Calculated properties

[RPBE//rev-vdW-DF2] SiH₂CH₃ on Si-precovered (16.1 nm⁻²), Si-terminated CoSi₂(111), slab area 1.12 × 10⁻¹⁴ cm² per cell (remark: the same calculation in rev-vdW-DF2 missed its lab check on clean surfaces): formation energy relative to CH₄(g), SiH₄(g) and H₂(g) = 0.00 eV, adsorption energy penalty vs. the clean surface (positive = weaker binding) = -0.01 eV
[DD-PBE0 on HSE06 geometries] corundum (Al₂O₃), Nb dopant on an Al site (Nb_Al), charge 0, spin 1, about C3 symmetry, nucleus: Al with 6 O at 1.84 to 2.01 Å, 2.78 Å from the atom with the most spin: e²qQ/h of ²⁷Al = 3.52 MHz, spin-up minus spin-down electron count in the atom's Voronoi cell = 0.001 electrons
[rev-vdW-DF2] α-cristobalite SiO₂(101) surface with 4.9 single silanol groups per nm², band of the symmetric Ru-C stretch of CH bonded to two C and Ru (one mode per cell) at the reacting site before the step O-Ru(C5H5)* + H2O → O-Ru(OH)* + CpH (earlier: RuCp2 binds at O-H and loses Cp as CpH), computational cell 1.6 nm² in area (remark: not checked against measurements; less sure, as it couples to atoms that were held): infrared intensity I_⊥ (per cell, field perpendicular to the surface plane) = 6.9 km/mol
[LAK on r2SCAN geometries] In-Zn-O in the amorphous phase (In:Zn at. ratio 1:3), O atom (bonded to 2 In and 2 Zn; 3.88 Å from the defect) at interstitial H (charge -1; as a hydroxyl; nearest metals Zn at 2.4 Å, Zn at 2.4 Å, Zn at 2.7 Å, Zn at 2.8 Å and Zn at 2.9 Å) (remark: such values missed their lab check; a learned potential made the glass; it may ionize in a larger cell; metals trap two of the electrons, and in HSE06 such forms are almost never as stable as charge +1; includes a lasting rearrangement of the glass): ¹⁷O quadrupole coupling constant (C_Q) = 0.96 MHz
[DD-PBE0 on HSE06 geometries] wurtzite GaN (space group P63mc), In on Ga's site next to Mn on Ga's site, charge +1, spin 3/2, about C1 symmetry: N↑ − N↓ summed over all Ga atoms = 0.10 electrons, N↑ − N↓ summed over all In atoms = 0.01 electrons, N↑ − N↓ summed over all Mn atoms = 2.98 electrons, N↑ − N↓ summed over all N atoms = -0.09 electrons
[rev-vdW-DF2] atomic Cl adsorbed on Al-terminated RuAl(100) precovered with 5.6 Cl per nm², 1.07 nm² cell (remark: the search may have missed a lower arrangement of the layer): shortest Cl-Al distance (adsorbate Cl, surface Al) = 2.16 Å
[TASK] In_i point defect near the interface of a-HfO₂ on a-In₃GaZn₂O₈, 5.3 Å into the amorphous HfO2 from interface 1, bonded to 6 O at charge +3, bonded to 1 Hf + 4 O at charge +1 (remark: one site in one model; shallow levels aren't counted; includes a wider rearrangement of the stack; the defect moves or rebonds away from this site; its depth differs with its charge): most stable defect charge state with the Fermi energy at the amorphous In₃GaZn₂O₈ valence-band edge = 3 e, stable defect charge for the Fermi level at the bottom of the conduction band of amorphous In₃GaZn₂O₈ = 1 e
[rev-vdW-DF2//r2SCAN+rVV10] 9.8 O atoms nm⁻² on initially bare Si₀.₅Ge₀.₅(100) with p(2×2) buckled dimers, reaction 1/2 O2(g) → O(surface), periodic surface cell, 1.23 nm² in area (remark: r2SCAN+rVV10 missed its lab check on metals; a rebuilt layer, which a real surface needn't reach; one random arrangement of the alloy): average reaction energy from zero to this coverage = -4.01 eV, mean reaction energy between 6.5 nm⁻² and this coverage = -4.01 eV
[RPBE on r2SCAN geometries] TiSi2 (space group Cmcm), Co migration by the vacancy mechanism, on Ti's site, paired with a vacancy of Ti, axes a < c < b (remark: not checked against measurements; an upper bound; a lower path may be missing; activation energies built on it missed their lab check): E_m along [100] = 3.72 eV, upper bound on E_m for in-plane migration in (010) = 3.97 eV, E_m (3D), upper bound = 5.43 eV, highest saddle-point energy for solute jumps, relative to the most stable solute–vacancy pair = 2.29 eV
[r2SCAN+rVV10] Mo_2 on hydroxylated m-HfO₂(1̄11) (2.3 terminal and 2.3 bridging OH groups per nm²), lowest-energy isomer identified, without surface reaction (remark: this method missed its lab check; the intact adatom is only metastable): energy released per atom when isolated adatoms aggregate into the cluster (positive if exothermic) = 1.20 eV, binding energy of one atom to the rest of the adsorbed cluster, relative to an isolated adatom (positive if bound) = 2.39 eV
[r2SCAN ΔSCF on HSE06 geometries] Al2O3 on GaN(0001), N atom (bonded to 4 Ga at 1.90 to 1.95 Å; 3.2 Å from the defect's centre; 1.7 Å into the GaN from the interface at the Ga face (0001) of GaN) at an N vacancy with added O (charge +1; 1.5 Å into the GaN from the interface at the Ga face (0001) of GaN) in a stack (remark: atoms' shifts narrowly missed their lab check; one small model of the interface; the glass has partly ordered): N 1s CLS vs. the mean BE in the defect-free GaN interior = 0.43 eV
[PBE0-D3(BJ)/SMD//B3LYP-D4] reaction in which Br₂ in water oxidizes the gallium–antimony bond of the GaSb model cluster Ga(OH)₂(H₂O)-SbH₂, 3 additional explicit water molecules, 1 M etchant, single-step oxidation, alternative to the lowest pathway found (remark: this method missed its lab check; the metal has fewer neighbors than in many solids, so may react far more easily than its film; the metal may hold too few waters; ωB97M-V's barriers on metals are below measured ones): largest free energy barrier at 25 °C measured from the reactants or any preceding minimum = 1.5 kJ mol⁻¹
[PBEsol on r2SCAN geometries] Li substituted at the Ti position in non-crystalline Ti₃₈B₂₅N₃₇, average over sites (remark: not checked against measurements; a learned potential made the glass; some hops don't start from their lowest state; only 2 sites gave a value; sites were chosen for an easy hop of the host's atom): dopant–vacancy pair binding energy, adjacent Ti vacancy, positive if attractive = 0.01 eV, migration barrier into a neighboring Ti vacancy = 0.18 eV, ΔQ relative to Ti self-diffusion (ΔE_m − E_b, vacancy mechanism, E_b > 0 for attraction) = -1.17 eV
[transition-state theory on r2SCAN+rVV10] amorphous La2Si2O7, one Ne atom, at one cell's bottleneck, in a ring of 3 La, 2 Si and 5 O atoms, centred 1.39 Å from the nearest atom of the undisturbed glass, closest contact Ne to O 2.40 Å (remark: not checked against measurements; a learned potential made the glass; bonds of the glass change; the energy may include a settling of the glass; the top is approximate, as no saddle converged; uncertain by an order of magnitude or more; a real film may be far more permeable): base-10 logarithm of the gas permeability of that cell in mol/(m·s·Pa) at 25 °C in the dilute limit = -39.9, base-10 logarithm of the gas permeability of that cell in mol/(m·s·Pa) at 200 °C in the dilute limit = -30.1, base-10 logarithm of the gas permeability of that cell in mol/(m·s·Pa) at 400 °C in the dilute limit = -25.2, base-10 logarithm of the gas permeability of that cell in mol/(m·s·Pa) at 900 °C in the dilute limit = -20.2
[binary-encounter-Bethe (BEB) theory on G0W0 levels//ωB97X-D3(BJ)] gaseous SiCl, name: chlorosilylidyne radical (remark: this method missed its lab check): peak value of the total electron ionisation cross-section Q_ion = 7.49 Å²
[r²SCAN] non-crystalline Ga₂O₃, O atom (bonded to 3 Ga; 2.29 Å from the defect) at interstitial H (charge -1; as a hydroxyl; nearest metals Ga at 2.4 Å, Ga at 2.5 Å, Ga at 2.8 Å, Ga at 3.0 Å and Ga at 3.0 Å) (remark: not checked against measurements; a learned potential made the glass; metals trap two of the electrons; includes a lasting rearrangement of the glass; without the cell's charged background, about 0.2 eV higher per unit of positive charge; with the core hole its sign may differ): O 1s binding energy shift in the initial-state approximation, relative to the O mean in the pristine film = 0.19 eV, initial-state ΔBE(O 1s) vs. the same atom without the defect = -0.40 eV
[r2SCAN ΔSCF] amorphous 1:3:6 indium-gallium-zinc oxide, O atom (neighbours Ga at 1.78 Å (which has 4 O), Zn at 1.89 Å (4 O), Zn at 1.94 Å (4 O); H at 2.30 Å; 2.3 Å from the defect) at interstitial H (charge -1; as H on metal; nearest metals Zn at 1.6 Å, Zn at 1.8 Å, Zn at 2.6 Å, Ga at 2.9 Å and Ga at 3.4 Å) (remark: not checked against measurements; a learned potential made the glass; usually not the lowest form at this charge; includes a lasting rearrangement of the glass; without the cell's charged background, about 0.2 eV higher per unit of positive charge): O 1s core-level binding energy shift relative to the O average in the defect-free film = -0.57 eV
[ωB97M-V//ωB97X-D3(BJ)] gas-phase dissociation WCl5(py)⁺ → WCl4(py) + Cl⁺, py: pyridine (remark: not checked against measurements; far from the other functionals): dissociation energy at 0 K = 7.55 eV
[DLPNO-CCSD(T)/CBS//B3LYP-D4 plus ωB97M-V/SMD solvation] HF + GeH₂F(SiH₃) reaction yielding GeH₂F₂ + SiH₄ in water, undissociated solutes at 1 mol L⁻¹ in pure water, no explicit solvent molecules (remark: checked against only a few measurements; the continuum hydrates HF too weakly): ΔG of reaction (25 °C) = -51.7 kJ mol⁻¹
[rev-vdW-DF2] reaction Rh(EtCp)(cod)* → Rh(cod)* + (EtCp)* on Rh(111) precovered with 10.2 H per nm², 1.57 nm² cell, cod: 1,5-cyclooctadiene (remark: this method missed its lab check on clean surfaces' barriers; the path may rise further; any barrier to entering the layer is left out; only an estimate, as no saddle converged): E_TS relative to the gas-phase reactant = -0.97 eV
[r2SCAN+rVV10] Pca2₁ HfO₂ with 6.25% Er on cation sites, compensated by vacancies on 1.56% of O sites, ε = 0% (biaxial), (001) film, Hf₃₀Er₂O₆₃ SQS supercell, uniform P reversal, spacer and polar layers trading places: mean anion shift relative to the cation sublattice = 0.544 Å, path-averaged dynamical charge of the anion = -1.95 e
[HSE] InGaZnO4 (space group P2/m), Rh on Ga's site, Ga and Zn ordered in rows, charge 0, spin 1, about Cs symmetry, nucleus: Ga with 5 O at 1.90 to 2.08 Å, 3.07 Å from the atom with the most spin: C_Q(⁶⁹Ga) = 9.39 MHz, quadrupole asymmetry parameter = 0.20, spin-up minus spin-down electron count in the atom's Voronoi cell = -0.002 electrons, PAW-sphere s spin population of the atom = -0.001 electrons, p-projected spin magnetization within the atom's PAW sphere = -0.001 electrons
[harmonic transition-state theory on r2SCAN+rVV10//rev-vdW-DF2] the reaction IrCl(CO)3* → Ir(CO)3* + Cl* on Si-terminated IrSi(011) (axes b < a < c) precovered with 7.6 CH3 per nm², 1.57 nm² cell (remark: the same calculation in rev-vdW-DF2 missed its lab check on clean surfaces' barriers; an adsorbed state may be short-lived; the saddle has no imaginary mode on a rigid slab; the surface itself rearranges; the layer rearranges into a higher form than its reference, and a lower one may exist; may be too fast, as any rise to the separated fragments isn't counted): log₁₀ of the forward rate constant k_f (s⁻¹) at 200 °C = 1.9, log₁₀ of the forward rate constant k_f (s⁻¹) at 300 °C = 3.0, log₁₀ of the forward rate constant k_f (s⁻¹) at 400 °C = 3.8
[B3LYP-D4/C-PCM] first intermediate (IM1) in the aqueous reaction of the H₂F₃⁻ ion with Si(NH₂)₂(OH)-N(SiH₃)₂ (silicon nitride cluster model, Si-N cleavage), 3 further explicit waters, etchant at 1 mol/L, associative path; at this point: adduct: Si–N_LG distance (LG: leaving group) = 1.765 Å, Si–F distance to the incoming group = 1.717 Å, new bond–leaving group bond angle = 96 deg
[r2SCAN+rVV10] (1̄11)-oriented monoclinic ZrO₂ after surface hydroxylation (4.5 × 10¹⁴ OH/cm² in bridging sites), surface Zr atom (bonded to 6 O, and to O of the adsorbate; 1.5 Å below the adsorbate-free surface's top heavy atom) beside intact adsorbed BuPO3H2, at a coverage of 0.75/nm² (remark: at best metastable, as a reacted form is lower): minimum Zr–O bond length = 2.09 Å, distance from Zr to its farthest bonded O neighbor = 2.32 Å, bond length between surface Zr and adsorbate O = 2.18 Å
[rev-vdW-DF2] RuCp2 adsorbate on the bare Co(0001) surface, non-dissociative adsorption, θ = 1.19 nm⁻² (remark: partly dissociated, with a bond stretched by over 18%; at best metastable, as a reacted form is lower in r2SCAN+rVV10): shortest adsorbate–surface Ru–Co distance = 2.36 Å
[r²SCAN] wurtzite Al0.75Sc0.25N with Ca on 2.08% of the cation sites and O on 2.08% of the anion sites, stress-free, one quasi-random Al35Sc12CaN47O cell, uniform polarization reversal through the layered hexagonal structure (remark: the same calculation in r2SCAN+rVV10 missed its lab check; real films switch at far lower fields): forward-switching intrinsic E_c, from the steepest gradient of the energy–polarization path = 18.7 MV/cm, intrinsic coercive field for backward switching, from the steepest slope of the energy path = 18.3 MV/cm
[r²SCAN] amorphous Ga-Zn oxide (Ga:Zn = 2:1), H atom (of a hydroxyl; nearest O at 0.966 and 2.19 Å; its O has Ga at 1.88 Å (which has 5 O), Zn at 2.09 Å (5 O)) at interstitial H (charge -1; as a hydroxyl; nearest metals Ga at 2.4 Å, Zn at 2.7 Å, Ga at 2.7 Å, Ga at 3.0 Å and Zn at 3.1 Å) (remark: such values missed their lab check, which had only other elements; a learned potential made the glass; metals trap two of the electrons): ²H quadrupolar coupling constant (C_Q) = 0.297 MHz, η (EFG) = 0.03
[ωB97X-D3(BJ)] gaseous P(OH)(OiPr)2⁻, doublet, in loosely held pieces, anion of: hydroxydiisopropoxyphosphine: ZPVE = 5.759 eV
[ωB97X-D3(BJ)] gaseous Nb(tBu)F4⁻, doublet, anion of: (tert-butyl)tetrafluoroniobium: ZPVE = 3.488 eV
[optB88-vdW//rev-vdW-DF2] CCHCC* dissociation into CHC* and C2* on Ir(100) (remark: not checked against measurements): surface reaction energy ΔE, each adsorbate in its own cell = 0.12 eV
[rev-vdW-DF2] interstitial S beneath the Ni-terminated (100) surface of δ-Ni₂Si, with b < a < c, S loading of 1.9 atoms/nm², energetically preferred site down to 2.15 Å beneath the surface (remark: a host atom moved far off its site): maximal displacement magnitude among host atoms = 1.38 Å, elastic energy of the host crystal = 1.48 eV